Relaxed structures from a DFT study of Sc on Ga's site at the threading screw (c-type) dislocation in GaN (P63mc)

They can include metastable forms and reference structures, such as a clean host or a free molecule. Learned potentials proposed many of the starting structures, and made any amorphous part.

The defect in the dipole's cell (Ga335N336Sc, charge -1), relaxed in r2SCAN:
672
Lattice="17.5781 -19.2567 2.5678 20.6375 19.2567 -2.5087 0 0 10.3674" pbc="T T T"
N 15.386 13.287 -1.389
N 16.97 10.53 -1.338
N 23.313 10.563 -1.301
N 24.895 13.329 -1.289
N 20.14 10.553 -1.241
N 18.547 13.314 -1.185
N 21.722 13.324 -1.157
N 23.292 16.093 -0.988
Ga 13.75 8.696 -0.921
Ga 26.522 8.729 -0.884
N 20.118 16.085 -0.942
Ga 15.348 11.446 -0.8
Ga 15.344 5.948 -0.66
Ga 24.923 5.987 -0.673
Ga 16.942 8.7 -0.683
Ga 23.33 8.728 -0.664
Ga 24.926 11.476 -0.729
Ga 20.135 8.717 -0.596
Ga 18.536 11.46 -0.617
Ga 21.731 11.47 -0.594
Ga 16.932 14.21 -0.571
Ga 18.541 5.963 -0.508
Ga 21.733 5.979 -0.509
Ga 20.127 14.213 -0.456
Ga 23.321 14.222 -0.506
N 4.248 3.239 -0.251
Ga 16.953 3.213 -0.327
Ga 20.142 3.225 -0.276
Ga 23.323 3.244 -0.34
Ga 18.519 16.958 -0.234
Ga 21.705 16.965 -0.221
Ga 12.197 0.461 0.021
Ga 15.383 0.467 -0.008
Ga 18.566 0.471 0.004
Ga 21.734 0.485 0.013
Ga 24.874 0.516 -0.008
N 32.809 3.213 0.013
N 7.493 3.228 0.055
N 9.262 0.385 0.233
Ga 2.632 2.287 0.233
Ga 23.36 -2.264 0.378
Ga 5.827 2.285 0.352
Ga 34.457 2.262 0.393
Ga 13.824 -2.284 0.482
N 9.052 5.948 0.497
N 31.229 5.965 0.483
Ga 26.513 -2.262 0.585
Ga 31.248 2.26 0.674
N 29.568 3.212 0.662
N 10.621 8.701 0.689
N 29.657 8.732 0.74
Ga 24.971 -5.028 0.767
N 8.947 -3.146 0.777
N 10.738 3.213 0.802
N 7.429 -5.925 0.921
Ga 12.243 -5.023 0.909
Ga 10.633 -2.244 0.938
Ga 9.05 2.383 0.867
Ga 7.394 5.029 0.868
Ga 32.872 5.021 0.859
N 28.063 5.969 0.936
N 12.222 5.943 0.967
N 13.794 8.695 1.035
Ga 10.65 -7.77 1.143
Ga 8.986 7.776 1.143
N 26.485 8.733 1.072
Ga 28.124 -5.017 1.156
N 31.414 -3.188 1.162
N 15.392 11.44 1.153
N 24.899 11.497 1.226
N 5.813 -3.165 1.317
N 26.479 3.189 1.345
Ga 29.71 5.025 1.325
N 15.372 5.919 1.297
N 24.899 5.961 1.282
N 16.965 8.687 1.271
N 23.312 8.724 1.29
N 18.553 11.465 1.337
Ga 29.738 -7.791 1.435
Ga 9.063 -4.985 1.364
N 13.802 3.135 1.436
Ga 10.583 5.022 1.386
N 18.552 5.933 1.447
N 21.728 5.949 1.445
N 20.138 8.708 1.358
N 21.725 11.481 1.359
N 16.977 14.226 1.384
N 23.309 14.252 1.448
Ga 7.478 -7.771 1.501
N 34.527 -3.166 1.527
Sc 29.659 -2.097 1.451
Ga 12.164 7.784 1.531
N 20.138 14.237 1.497
N 16.972 3.165 1.63
N 23.327 3.186 1.616
Ga 28.115 7.805 1.55
Ga 13.757 10.534 1.642
Ga 31.337 -5.037 1.682
N 7.162 -0.372 1.664
N 28.239 0.389 1.744
N 20.152 3.18 1.68
Ga 26.523 10.567 1.719
N 18.551 16.995 1.72
N 21.714 17.002 1.734
Ga 5.876 -5.031 1.786
N 4.163 -0.391 1.807
Ga 26.525 5.065 1.822
Ga 15.347 7.781 1.837
Ga 15.37 13.257 1.84
Ga 7.397 -2.254 1.89
N 1.023 -0.409 1.858
N 32.864 -0.36 1.887
N 36.066 -0.409 1.929
N 15.414 0.393 1.948
Ga 28.107 2.321 1.858
Ga 13.752 5.025 1.865
Ga 24.929 7.814 1.852
Ga 16.951 10.526 1.892
Ga 23.333 10.561 1.929
Ga 24.929 13.319 1.939
N 12.251 0.286 1.976
N 18.588 0.418 1.96
N 21.774 0.426 1.971
N 24.976 0.419 1.955
Ga 18.544 7.79 1.998
Ga 21.738 7.806 2.003
Ga 20.139 10.547 1.99
Ga 18.542 13.287 2.043
N 29.591 -0.129 2.118
Ga 12.23 2.217 2.052
Ga 16.949 5.041 2.097
Ga 23.336 5.062 2.087
Ga 21.733 13.302 2.072
Ga 4.249 -2.28 2.19
Ga 32.902 -2.293 2.16
N 2.62 2.351 2.189
Ga 20.145 5.051 2.164
Ga 23.322 16.057 2.24
N 15.397 -16.029 2.312
N 18.61 -16.023 2.253
N 17.017 -2.337 2.277
N 20.209 -2.326 2.259
N 23.416 -2.321 2.339
Ga 8.806 0.344 2.309
Ga 15.381 2.287 2.316
Ga 24.935 2.319 2.287
N 5.804 2.379 2.301
Ga 20.129 16.042 2.285
N 13.837 -2.363 2.433
Ga 18.563 2.3 2.397
Ga 21.749 2.31 2.397
N 34.451 2.349 2.353
N 17.002 -13.289 2.505
N 20.213 -13.285 2.51
N 18.614 -5.071 2.482
N 21.813 -5.063 2.527
N 18.609 -10.549 2.605
N 17.012 -7.813 2.629
N 20.214 -7.807 2.613
N 15.419 -5.081 2.583
N 26.667 -2.331 2.575
Ga 2.601 0.461 2.591
Ga 5.717 0.473 2.585
N 13.792 -13.29 2.659
N 23.425 -13.291 2.688
N 15.405 -10.552 2.686
N 21.816 -10.547 2.68
N 23.415 -7.801 2.748
N 25.013 -5.05 2.724
Ga 17.005 -0.454 2.699
Ga 20.182 -0.445 2.701
Ga 23.371 -0.431 2.729
Ga 34.48 0.446 2.696
Ga 37.655 0.454 2.672
Ga 31.38 0.616 2.728
N 31.253 2.489 2.66
Ga 17.015 -16.975 2.806
N 13.813 -7.816 2.796
Ga 13.845 -0.461 2.753
Ga 26.574 -0.423 2.752
N 8.963 2.269 2.822
N 7.423 5.059 2.822
N 32.859 5.102 2.813
N 25.016 -10.554 2.91
N 12.2 -10.538 2.914
N 12.232 -5.091 2.861
N 10.679 -2.423 2.897
N 26.603 -7.804 3.025
Ga 18.616 -3.201 2.976
Ga 21.805 -3.19 3.01
Ga 4.203 3.211 2.975
Ga 15.418 -14.228 3.13
Ga 18.608 -14.222 3.061
Ga 21.793 -14.222 3.145
N 10.61 -7.771 3.101
N 28.206 -5.062 3.127
Ga 15.444 -3.211 3.066
Ga 10.718 -0.536 3.107
N 9.032 7.765 3.101
Ga 17.017 -11.472 3.238
Ga 20.203 -11.466 3.238
Ga 17.028 -5.961 3.202
Ga 20.21 -5.952 3.178
Ga 25.015 -3.166 3.175
Ga 32.899 3.229 3.244
Ga 15.431 -8.72 3.342
Ga 18.615 -8.713 3.255
Ga 21.798 -8.708 3.318
Ga 23.394 -5.942 3.301
N 9.01 -4.992 3.325
Ga 7.377 3.178 3.268
N 10.628 4.971 3.347
N 29.633 5.049 3.284
Ga 13.829 -11.469 3.391
Ga 23.385 -11.47 3.398
N 29.788 -7.803 3.393
Ga 13.853 -5.974 3.384
Ga 12.302 -3.241 3.364
Ga 24.975 -8.714 3.53
N 7.433 -7.754 3.458
N 29.953 -2.46 3.493
N 12.207 7.751 3.489
N 28.067 7.802 3.507
Ga 12.239 -8.705 3.573
Ga 26.561 -5.954 3.589
N 31.42 -5.081 3.634
N 13.794 10.525 3.598
Ga 10.651 -11.467 3.687
Ga 10.655 -5.934 3.728
N 5.844 -4.981 3.745
Ga 28.22 -3.243 3.717
Ga 8.98 5.923 3.721
Ga 31.293 5.953 3.709
N 26.487 10.567 3.674
N 7.428 -2.173 3.849
N 27.966 2.267 3.811
N 13.798 4.985 3.823
N 26.462 5.047 3.777
N 15.379 7.762 3.793
N 24.896 7.805 3.806
N 16.968 10.533 3.845
N 15.383 13.298 3.793
Ga 9.064 -8.694 3.904
Ga 28.152 -8.716 3.86
Ga 29.641 3.225 3.891
Ga 10.574 8.696 3.916
N 20.139 10.552 3.943
N 23.313 10.564 3.883
N 24.895 13.329 3.895
Ga 29.756 -5.973 4.018
Ga 9.079 -3.166 3.981
N 12.244 2.175 3.997
Ga 10.567 3.137 3.995
N 23.306 5.041 4.04
N 18.555 7.779 3.95
N 21.726 7.796 3.956
Ga 29.703 8.723 3.967
N 18.547 13.312 3.998
N 21.722 13.324 4.026
Ga 7.478 -5.93 4.148
N 32.992 -2.262 4.11
N 4.254 -2.233 4.145
Ga 29.751 -0.674 4.14
N 16.968 5.011 4.051
N 20.141 5.027 4.117
N 24.875 2.285 4.238
Ga 12.155 5.93 4.194
Ga 28.108 5.978 4.167
N 20.116 16.083 4.241
N 23.292 16.093 4.196
N 15.385 2.246 4.27
N 21.728 2.276 4.35
Ga 13.751 8.696 4.263
Ga 26.521 8.731 4.3
Ga 31.396 -3.299 4.408
N 18.56 2.265 4.351
Ga 15.347 11.45 4.382
Ga 5.896 -3.176 4.542
N 2.645 0.501 4.544
N 5.848 0.534 4.517
Ga 15.345 5.948 4.524
Ga 24.922 5.989 4.512
Ga 16.942 8.701 4.5
Ga 23.329 8.729 4.52
Ga 24.925 11.477 4.455
N 34.503 0.487 4.65
N 37.676 0.492 4.626
Ga 26.507 3.259 4.576
Ga 20.135 8.717 4.588
Ga 18.536 11.459 4.567
Ga 21.731 11.47 4.59
Ga 16.935 14.207 4.616
N 13.777 -0.51 4.709
N 16.978 -0.491 4.654
N 20.159 -0.482 4.655
N 23.315 -0.477 4.681
N 26.402 -0.479 4.709
N 31.33 0.435 4.67
Ga 13.744 3.198 4.659
Ga 18.541 5.963 4.676
Ga 21.732 5.979 4.675
Ga 20.127 14.212 4.728
Ga 23.321 14.222 4.677
N 17.009 -16.916 4.763
Ga 34.526 -3.229 4.75
Ga 23.324 3.245 4.843
N 18.601 -3.227 4.931
Ga 7.506 -0.406 4.902
Ga 28.008 0.514 4.927
N 4.248 3.239 4.932
Ga 16.953 3.212 4.857
Ga 20.143 3.225 4.908
Ga 18.517 16.955 4.95
N 18.607 -14.175 5.015
N 15.394 -3.233 5.022
N 21.805 -3.223 4.966
Ga 4.258 -0.45 5.041
Ga 21.704 16.964 4.963
N 15.409 -14.177 5.085
N 21.802 -14.168 5.099
N 20.214 -5.964 5.132
N 25.019 -3.219 5.135
Ga 1.058 -0.462 5.086
Ga 32.905 -0.501 5.09
N 10.464 -0.407 5.088
N 17.009 -11.441 5.192
N 20.21 -11.438 5.191
N 18.612 -8.703 5.208
N 17.007 -5.966 5.156
Ga 36.09 -0.474 5.154
Ga 12.198 0.461 5.204
Ga 15.384 0.467 5.176
Ga 18.568 0.47 5.188
Ga 21.738 0.484 5.198
Ga 24.88 0.516 5.177
N 7.493 3.228 5.239
N 32.825 3.223 5.202
N 13.81 -11.433 5.346
N 15.407 -8.702 5.296
N 21.816 -8.705 5.272
N 13.797 -5.962 5.34
N 23.421 -5.965 5.257
N 12.167 -3.206 5.327
N 23.411 -11.451 5.352
N 9.262 0.385 5.417
Ga 2.634 2.287 5.417
Ga 15.423 -16.057 5.538
Ga 18.604 -16.05 5.481
N 12.2 -8.699 5.529
N 25.015 -8.722 5.486
N 26.619 -5.966 5.546
Ga 17.008 -2.284 5.506
Ga 20.195 -2.279 5.486
Ga 5.828 2.285 5.535
N 10.609 -11.456 5.644
Ga 23.383 -2.265 5.557
Ga 34.466 2.263 5.578
Ga 17.016 -13.301 5.734
Ga 20.196 -13.296 5.739
N 10.591 -5.934 5.687
Ga 18.612 -5.034 5.712
N 28.248 -3.182 5.667
Ga 13.825 -2.283 5.665
N 9.052 5.947 5.68
N 31.233 5.967 5.667
Ga 18.61 -10.544 5.835
N 28.201 -8.731 5.817
Ga 20.206 -7.787 5.843
Ga 15.427 -5.038 5.814
Ga 21.799 -5.03 5.756
Ga 26.561 -2.24 5.79
Ga 31.266 2.245 5.837
N 29.589 3.209 5.841
Ga 13.842 -13.289 5.887
Ga 23.378 -13.304 5.914
Ga 15.428 -10.542 5.916
Ga 21.794 -10.544 5.909
N 9.02 -8.696 5.861
Ga 17.021 -7.79 5.86
N 10.62 8.699 5.872
N 29.657 8.731 5.924
Ga 13.834 -7.789 6.026
Ga 23.391 -7.788 5.976
N 29.802 -5.962 5.975
Ga 24.982 -5.021 5.953
N 8.947 -3.146 5.96
N 10.738 3.213 5.985
Ga 32.877 5.023 6.043
Ga 24.979 -10.558 6.137
Ga 12.24 -10.541 6.141
N 7.429 -5.924 6.105
Ga 12.243 -5.022 6.092
Ga 10.633 -2.243 6.121
Ga 9.05 2.383 6.05
Ga 7.394 5.029 6.052
N 28.067 5.965 6.121
N 12.223 5.942 6.151
N 13.794 8.694 6.219
Ga 10.651 -7.769 6.327
Ga 26.567 -7.791 6.252
Ga 28.152 -5.024 6.348
N 31.382 -3.169 6.343
Ga 8.986 7.775 6.327
N 26.486 8.732 6.256
N 15.393 11.437 6.335
N 24.899 11.496 6.41
Ga 9.063 -4.984 6.548
N 5.812 -3.164 6.501
N 26.498 3.173 6.533
Ga 29.716 5.019 6.506
N 15.373 5.919 6.481
N 24.904 5.956 6.467
N 16.965 8.686 6.454
N 20.139 8.707 6.542
N 23.314 8.722 6.474
N 18.554 11.464 6.521
N 21.726 11.48 6.543
Ga 29.742 -7.794 6.622
N 13.802 3.135 6.62
Ga 10.583 5.021 6.569
N 18.552 5.933 6.63
N 21.73 5.948 6.629
N 16.976 14.225 6.57
N 23.308 14.252 6.632
Ga 7.478 -7.769 6.684
N 34.521 -3.173 6.708
Ga 29.732 -2.22 6.718
Ga 12.164 7.783 6.715
Ga 28.116 7.803 6.734
N 20.138 14.237 6.681
N 7.162 -0.372 6.848
N 16.973 3.165 6.814
N 23.332 3.184 6.8
Ga 13.757 10.532 6.826
Ga 31.329 -5.041 6.867
N 28.235 0.356 6.906
N 20.153 3.179 6.863
Ga 26.523 10.566 6.903
N 18.547 16.994 6.903
N 21.713 17.002 6.917
Ga 5.876 -5.031 6.97
N 1.024 -0.41 7.041
N 4.164 -0.391 6.991
Ga 28.133 2.295 7.036
Ga 13.752 5.025 7.049
Ga 26.532 5.056 7.005
Ga 15.347 7.78 7.021
Ga 24.931 7.811 7.035
Ga 15.37 13.251 7.027
Ga 7.396 -2.254 7.074
N 32.892 -0.382 7.059
N 36.071 -0.413 7.112
N 15.413 0.394 7.132
N 18.588 0.418 7.144
N 24.974 0.414 7.14
Ga 16.951 10.525 7.076
Ga 23.334 10.56 7.113
Ga 24.929 13.318 7.123
N 29.527 -0.291 7.231
N 12.251 0.286 7.16
N 21.772 0.426 7.154
Ga 12.231 2.217 7.236
Ga 18.545 7.79 7.181
Ga 21.738 7.805 7.187
Ga 20.14 10.547 7.174
Ga 18.542 13.287 7.228
Ga 32.906 -2.298 7.345
Ga 16.95 5.04 7.28
Ga 20.145 5.051 7.347
Ga 23.338 5.06 7.271
Ga 21.733 13.302 7.255
N 18.613 -16.022 7.437
Ga 4.248 -2.28 7.374
N 20.205 -2.326 7.442
N 2.62 2.35 7.373
Ga 23.321 16.057 7.423
N 15.403 -16.027 7.495
N 17.015 -2.337 7.46
N 23.404 -2.323 7.516
Ga 8.806 0.343 7.492
Ga 15.381 2.287 7.5
Ga 24.94 2.315 7.469
N 34.451 2.34 7.538
N 5.804 2.378 7.485
Ga 20.127 16.042 7.469
N 13.837 -2.363 7.617
Ga 18.563 2.3 7.58
Ga 21.751 2.309 7.58
N 17.004 -13.288 7.689
N 20.213 -13.285 7.693
N 18.613 -5.071 7.666
N 21.811 -5.065 7.711
N 13.796 -13.286 7.844
N 18.61 -10.549 7.789
N 17.012 -7.812 7.813
N 20.213 -7.808 7.796
N 15.419 -5.081 7.767
N 26.629 -2.341 7.761
Ga 2.602 0.461 7.775
Ga 5.717 0.473 7.768
N 31.243 2.416 7.829
N 23.425 -13.293 7.871
N 15.406 -10.55 7.87
N 21.815 -10.548 7.863
N 23.412 -7.805 7.93
N 25.008 -5.058 7.909
Ga 13.845 -0.461 7.937
Ga 17.004 -0.453 7.883
Ga 20.181 -0.445 7.885
Ga 23.368 -0.433 7.911
Ga 26.572 -0.428 7.937
Ga 34.489 0.439 7.883
Ga 31.397 0.544 7.88
Ga 37.657 0.452 7.856
Ga 17.019 -16.974 7.99
N 13.813 -7.815 7.98
N 12.232 -5.091 8.044
N 8.963 2.269 8.006
N 7.422 5.058 8.005
N 32.851 5.08 7.999
N 25.014 -10.558 8.093
N 12.201 -10.537 8.098
N 10.679 -2.423 8.081
Ga 18.609 -14.222 8.245
N 26.598 -7.813 8.206
Ga 15.443 -3.211 8.25
Ga 18.614 -3.202 8.159
Ga 21.797 -3.191 8.192
Ga 4.202 3.211 8.159
Ga 15.42 -14.227 8.314
Ga 21.793 -14.223 8.329
N 10.61 -7.771 8.284
N 28.199 -5.098 8.293
Ga 10.718 -0.536 8.29
N 9.031 7.764 8.285
Ga 17.017 -11.471 8.422
Ga 20.202 -11.467 8.422
Ga 18.614 -8.713 8.438
Ga 17.028 -5.961 8.386
Ga 20.208 -5.953 8.361
Ga 24.985 -3.174 8.358
Ga 32.879 3.199 8.417
Ga 15.431 -8.719 8.527
Ga 21.796 -8.71 8.501
Ga 23.389 -5.947 8.485
N 9.01 -4.992 8.509
Ga 12.302 -3.24 8.548
Ga 7.377 3.177 8.451
N 10.628 4.971 8.531
N 29.634 5.03 8.468
Ga 13.83 -11.468 8.576
Ga 23.383 -11.472 8.581
N 7.433 -7.754 8.642
N 29.787 -7.806 8.579
Ga 13.853 -5.974 8.568
Ga 24.972 -8.72 8.713
N 29.911 -2.503 8.681
N 12.206 7.75 8.673
N 28.068 7.796 8.69
Ga 12.239 -8.704 8.756
Ga 26.554 -5.967 8.774
N 31.417 -5.094 8.816
Ga 28.148 -3.268 8.848
N 13.792 10.525 8.782
Ga 10.652 -11.467 8.87
Ga 10.655 -5.934 8.912
N 5.844 -4.981 8.928
Ga 8.98 5.922 8.905
Ga 31.29 5.944 8.892
N 26.488 10.565 8.858
Ga 28.15 -8.719 9.043
N 7.428 -2.172 9.032
N 27.96 2.238 8.996
N 13.798 4.984 9.007
N 26.464 5.04 8.96
N 15.379 7.762 8.977
N 24.897 7.803 8.989
Ga 9.064 -8.695 9.088
Ga 29.629 3.207 9.079
N 18.555 7.778 9.134
N 21.726 7.796 9.14
Ga 10.574 8.695 9.099
Ga 29.747 -5.974 9.208
Ga 9.079 -3.166 9.165
Ga 29.702 -0.692 9.23
N 12.244 2.175 9.18
Ga 10.567 3.137 9.179
N 16.968 5.011 9.235
N 23.306 5.04 9.223
Ga 29.703 8.719 9.151
Ga 7.478 -5.93 9.332
N 32.986 -2.269 9.29
N 4.254 -2.233 9.329
N 20.141 5.027 9.3
Ga 28.108 5.972 9.349
N 24.871 2.282 9.42
Ga 12.155 5.929 9.378
N 15.384 2.246 9.454
N 18.559 2.265 9.534
N 21.726 2.276 9.533
Ga 31.396 -3.316 9.591
Ga 5.895 -3.176 9.726
N 2.643 0.501 9.728
N 5.847 0.534 9.701
N 16.977 -0.491 9.837
N 20.156 -0.482 9.839
N 31.291 0.383 9.825
N 34.489 0.481 9.838
N 37.67 0.491 9.81
Ga 13.743 3.198 9.842
Ga 26.505 3.25 9.756
N 17.008 -16.918 9.947
Ga 34.521 -3.23 9.938
N 13.777 -0.51 9.893
N 23.309 -0.479 9.864
N 26.396 -0.484 9.898
N 18.595 -3.228 10.114
N 21.79 -3.225 10.148
Ga 7.505 -0.405 10.086
Ga 28.009 0.492 10.136
N 18.605 -14.176 10.199
N 15.392 -3.233 10.206
Ga 4.257 -0.45 10.225
N 15.407 -14.181 10.269
N 21.801 -14.169 10.282
N 17.005 -5.968 10.34
N 20.209 -5.966 10.316
N 24.969 -3.229 10.315
Ga 1.055 -0.462 10.27
Ga 32.885 -0.505 10.279
Ga 36.083 -0.475 10.339
N 10.464 -0.407 10.271
N 17.007 -11.443 10.376
N 20.208 -11.44 10.375
N 18.61 -8.705 10.392
N 23.41 -5.971 10.441
N 23.409 -11.454 10.535
N 13.806 -11.442 10.53
N 15.405 -8.705 10.48
N 21.812 -8.708 10.455
N 13.796 -5.963 10.524
N 12.167 -3.207 10.511
Ga 15.42 -16.06 10.722
Ga 18.603 -16.051 10.665
N 12.199 -8.702 10.713
N 25.009 -8.73 10.669
N 26.6 -5.987 10.732
Ga 17.004 -2.284 10.69
Ga 20.186 -2.278 10.67
N 10.608 -11.464 10.828
N 28.124 -3.244 10.757
Ga 17.013 -13.303 10.918
Ga 20.195 -13.297 10.922
N 10.591 -5.935 10.871
Ga 18.609 -5.035 10.896
Ga 21.794 -5.031 10.939
Ga 18.608 -10.545 11.019
N 9.02 -8.699 11.045
N 28.198 -8.734 11.001
Ga 17.019 -7.792 11.044
Ga 20.204 -7.789 11.026
Ga 15.426 -5.039 10.998
Ga 13.835 -13.3 11.07
Ga 23.377 -13.306 11.098
Ga 15.425 -10.547 11.1
Ga 21.793 -10.546 11.093
Ga 13.833 -7.791 11.21
Ga 23.388 -7.792 11.16
N 29.787 -5.955 11.166
Ga 24.976 -10.562 11.321
Ga 12.239 -10.545 11.325
Ga 26.561 -7.8 11.436
